ωB97X-D3(BJ) run on gaseous RuF(CO)4⁺, singlet, cation of: tetracarbonylfluororuthenium finished: Hirshfeld charge on Ru = 0.54 e, Hirshfeld charge on F = -0.28 e, lowest Hirshfeld charge on any carbonyl ligand = 0.13 e, highest net charge on an individual carbonyl ligand from Hirshfeld population analysis = 0.22 e
ωB97X-D3(BJ) run on gaseous Ru(dmbd)(CO)⁺, doublet, cation of: carbonyl(2,3-dimethylbutadiene)ruthenium finished: Hirshfeld charge on Ru = 0.53 e, Hirshfeld charge on the 2,3-dimethylbutadiene ligand = 0.39 e, Hirshfeld partial charge on the carbonyl (CO) ligand = 0.09 e, Hirshfeld atomic spin population of ruthenium = 1.00, Hirshfeld spin population on the 2,3-dimethylbutadiene ligand = 0.00, Hirshfeld spin population on the carbonyl ligand = 0.00
ωB97X-D3(BJ) run on gaseous RuF6⁻, quartet, anion of: ruthenium hexafluoride finished: Hirshfeld charge on Ru = 0.85 e, charge on each fluorine atom by Hirshfeld partitioning = -0.31 e, Hirshfeld atomic spin population of ruthenium = 2.22, Hirshfeld N_α − N_β for each F atom = 0.13
ωB97X-D3(BJ) run on gaseous RuCl(NH2), name: amidochlororuthenium finished: Hirshfeld charge on Ru = 0.51 e, Hirshfeld charge on Cl = -0.33 e, net Hirshfeld charge on the amido (NH2) group = -0.18 e, Hirshfeld atomic spin population of ruthenium = 3.44, Hirshfeld atomic spin population of chlorine = 0.21, amido ligand spin population (Hirshfeld) = 0.35